Computed values

| formula | symmetry | case | theory | remark | result |
|---|---|---|---|---|---|
| Hf2InC MAX phase | P63/mmc | B substituting for C, 25% B | LDA | - | density of electronic states g(E) within roughly 0.4 eV on either side of the Fermi level 0.357 states/eV per atom |
| YScSi2O7 | C2 | Ga substituting for Si, 1 in 6 | vdW-DF-cx | doubtful: it includes the strain energy of another functional's geometry | substitution energy E$_{sub}$ 5.4 eV |